Computed values

* Ni9Zn2Ga (space group P4/mmm): DFT-r2SCAN product of resistivity and electron mean free path along the least favourable axis 12.4 ×10⁻¹⁶ Ω m², spin polarisation of the current 26 %
* NbCuIn (space group I4mm): DFT-r2SCAN per-atom electron population of the occupied In(5p) states 2.4, centroid of the occupied In 5p PDOS (E<sub>F</sub> = 0) -3.87 eV
* K<sub>2</sub>PbVCl<sub>8</sub> (space group P2/m): DFT-HSE06 max abs(m) in V atomic spheres 0.95 μ_B
* SrAgAu<sub>4</sub> (space group F-43m): DFT-r2SCAN unscreened free-carrier plasma energy ħω_p 4.68 eV, plasmonic figure of merit −ε′/ε″ at 633 nm 0.86, solar absorptivity of the opaque material 35 %, T<sub>vis</sub> of a 10 nm film 37 %, average interband contribution to Im(ε) in the 800–2500 nm range 34
* CsPu<sub>2</sub>Br<sub>6</sub> (space group C2/m): r2SCAN+rVV10 shifted to the HSE06 gap refractive index in the long-wavelength limit 2.39, high-frequency dielectric constant 5.71, 589 nm refractive index 1.83, optical anisotropy Δn in the long-wavelength limit 1.362, 589 nm birefringence 0.203, threshold energy for direct absorption of 1 per micrometer 0.57 eV
* Hf<sub>6</sub>CoAs<sub>2</sub> (space group P-62m): DFT-r2SCAN Fermi-level DOS including spin-orbit effects 0.55 per eV per atom
* Mg<sub>4</sub>PtAg<sub>2</sub> (space group R-3m): DFT-r2SCAN unscreened free-carrier plasma energy ħω_p 5.75 eV, lowest bare plasma energy over all polarisations 4.87 eV, lowest plasmon energy 8.44 eV, plasmonic figure of merit −ε′/ε″ at 633 nm 0.89, solar absorptivity of the opaque material 28 %, T<sub>vis</sub> of a 10 nm film 27 %
* InZr<sub>3</sub>S<sub>6</sub> (space group P2<sub>1</sub>/m): DFT-r2SCAN mean atomic volume 21.6 Å^3/atom
* kappa-sodium disilicate: r2SCAN+SOC valence-band spin splitting 2 meV, SOC-induced conduction-band spin splitting 0.00 meV
* Mg<sub>2</sub>PdO<sub>4</sub> (space group Cmmm): r2SCAN shifted to the HSE06 gap refractive index n along [100] at λ = 589 nm 2.14, refractive index n<sub>b</sub> at 589 nm 2.23, c-axis refractive index at 589 nm 2.40
* LiNbIrIn (space group F-43m): r2SCAN shifted to the HSE06 gap direct-transition absorption coefficient α(589 nm) 74 per μm, limiting efficiency of a 0.5-micrometre-thick solar cell based on the direct absorption spectrum 18.2 %
* HfFeGa5 (space group P4/mmm): DFT-r2SCAN normalized volume derivative of the magnetic moment, (V/M)(dM/dV) 2.64, bulk modulus −V(∂P/∂V) 107 GPa
* KPu3Cl8 (space group Pm-3m): r2SCAN+rVV10 magnitude of m<sub>s</sub>(Pu) with SOC 5.16 μ_B, total spin moment (SOC included) 16.60 μB per formula unit
* double perovskite LiPr<sub>2</sub>RuO<sub>6</sub>: DFT-r2SCAN electron density-of-states effective mass 3.7 mₑ, conduction band effective density of states N<sub>c</sub> at 300 K 1.8e+20 per cm³, energy offset of the next same-spin conduction band 0.10 eV, hole effective mass m<sub>p</sub>* 3.6 mₑ, valence band DOS mass 3.9 mₑ, hole effective density of states (Nv) at 300 K 1.9e+20 per cm³
* LuNiGe<sub>3</sub> (space group Cmmm): DFT-r2SCAN per-atom electron population of the occupied Ge(4s) states 1.3, centroid of the occupied Ge 4s PDOS (E<sub>F</sub> = 0) -9.35 eV, per-atom electron population of the occupied Ge(4p) states 2.8, centroid of the occupied Ge 4p PDOS (E<sub>F</sub> = 0) -4.01 eV
* La<sub>3</sub>IrAl<sub>3</sub>Ge<sub>2</sub> (space group P-62m): DFT-r2SCAN stiffness coefficient c<sub>11</sub> 111 GPa, stiffness coefficient c<sub>12</sub> 56.4 GPa, stiffness coefficient c<sub>13</sub> 61.2 GPa, stiffness coefficient c<sub>33</sub> 179 GPa, stiffness coefficient c<sub>44</sub> 77.3 GPa
* Ba<sub>3</sub>Ga<sub>2</sub>N<sub>4</sub> (space group C2/c): DFT-r2SCAN principal component of the electric field gradient at the gallium site -2.17 ×10²¹ V/m², EFG asymmetry parameter η at the Ga site 0.82, absolute value of eQV_zz/h at the gallium nucleus 8.99 MHz, highest nuclear quadrupole resonance frequency of gallium 4.97 MHz
* Na<sub>2</sub>CaHgF<sub>6</sub> (space group R3): r2SCAN+SOC r2SCAN E<sub>g</sub> w/ SOC 3.61 eV
* gadolinium aluminate (space group Imma): DFT-r2SCAN electron effective mass along b 16 mₑ
* Ba<sub>6</sub>RhPt (space group R-3): DFT-r2SCAN shear elastic modulus 8.7 GPa, E 21.5 GPa, transverse contraction ratio 0.24, calculated density 4.82 g/cm^3, bulk modulus −V(∂P/∂V) 13.8 GPa, universal anisotropy index A^U 0.40
* RbU<sub>2</sub>O<sub>5</sub>F (space group P4/mmm): r2SCAN+U conduction-band effective mass 3.10 mₑ
* LaPtSnSi (space group P2<sub>1</sub>/m): DFT-r2SCAN Fermi-level DOS including spin-orbit effects 0.34 per eV per atom
* BiSb<sub>3</sub>O<sub>9</sub> (space group P2<sub>1</sub>/m): DFT-r2SCAN electron density-of-states effective mass 2.2 mₑ, conduction band effective density of states N<sub>c</sub> at 300 K 8.2e+19 per cm³, energy offset of the second conduction band from the first 0.90 eV, hole effective mass m<sub>p</sub>* 7.1 mₑ, valence band DOS mass 7.0 mₑ, hole effective density of states (Nv) at 300 K 4.7e+20 per cm³
* Fe2ZnGa (space group P4/mmm): DFT-r2SCAN per-atom electron population of the occupied Fe(3d) states 6.8, centroid of the occupied Fe 3d PDOS (E<sub>F</sub> = 0) -2.67 eV, per-atom electron population of the occupied Zn(3d) states 9.9, centroid of the occupied Zn 3d PDOS (E<sub>F</sub> = 0) -7.65 eV, per-atom electron population of the occupied Ga(4s) states 1.4, centroid of the occupied Ga 4s PDOS (E<sub>F</sub> = 0) -7.38 eV
* KLiWO4 (space group Cc): DFT-HSE06 calculated E<sub>g</sub> 6.66 eV
* Ca<sub>4</sub>CdSe<sub>5</sub> (space group R-3m): r2SCAN+rVV10 shifted to the HSE06 gap n<sub>⊥c</sub> (λ = 589 nm) 2.52, c-axis refractive index at 589 nm 2.51
* GaSe<sub>2</sub> (space group P-1): r2SCAN+SOC valence-band spin splitting 0.00 meV, spin-splitting parameter α of the valence band 0.00 eV Å, SOC-induced conduction-band spin splitting 0.00 meV, coefficient α of the linear-in-k spin splitting in the conduction band 0.00 eV Å
* K<sub>3</sub>Re<sub>2</sub>NCl<sub>10</sub> (space group I4/mmm): r2SCAN+rVV10 principal component of the electric field gradient at the rhenium site -21.2 ×10²¹ V/m², EFG asymmetry parameter η at the Re site 0.00, absolute value of eQV_zz/h at the rhenium nucleus 997 MHz, highest nuclear quadrupole resonance frequency of rhenium 299 MHz, principal component of the electric field gradient at the nitrogen site -5.45 ×10²¹ V/m², EFG asymmetry parameter η at the N site 0.00
* MoNi<sub>4</sub>Rh (space group C2/m): DFT-r2SCAN plasma energy ħω_p 3.77 eV, Fermi-surface rms average of v<sub>F</sub> 2.65 ×10⁵ m/s, λ × ρ<sub>0</sub> 10.0 ×10⁻¹⁶ Ω m², lowest free-carrier plasma energy 3.50 eV, ħω_p (max) 4.20 eV, resistivity × MFP along the best axis 8.27 ×10⁻¹⁶ Ω m²
* Zr<sub>2</sub>Ni<sub>6</sub>Ga (space group P-3m1): DFT-r2SCAN shortest Ni–Ga bond length 2.36 Å, shortest Zr–Ni bond length 2.68 Å
* KSrInBr6 (space group P-31c): r2SCAN+rVV10 principal component of the electric field gradient at the potassium site 0.078 ×10²¹ V/m², EFG asymmetry parameter η at the K site 0.00, absolute value of eQV_zz/h at the potassium nucleus 0.114 MHz, highest nuclear quadrupole resonance frequency of potassium 0.057 MHz, principal component of the electric field gradient at the strontium site 2.46 ×10²¹ V/m², EFG asymmetry parameter η at the Sr site 0.00
* Gd<sub>5</sub>Rh<sub>3</sub> (space group P6<sub>3</sub>/mcm): DFT-r2SCAN plasma energy ħω_p 2.43 eV, Fermi-surface rms average of v<sub>F</sub> 3.02 ×10⁵ m/s, λ × ρ<sub>0</sub> 27.4 ×10⁻¹⁶ Ω m², lowest free-carrier plasma energy 1.96 eV, ħω_p (max) 3.17 eV, resistivity × MFP along the best axis 16.8 ×10⁻¹⁶ Ω m²